Calculations on NaCl-type scandium antimonide (001) (t_film = 8.8 Å) with DFT-PBE yield a mean distance to the nearest neighbour of 2.893 Å, a distance between the film's outermost nuclei of 6.115 Å and a shortest distance between two atoms of 2.835 Å.
With DFT-PBE, we obtain for B8 Cr1 Mn1 (100) [C2/m] (t_film = 8.1 Å) a mean distance to the nearest neighbour of 1.778 Å, a distance between the film's outermost nuclei of 7.096 Å and a shortest distance between two atoms of 1.629 Å.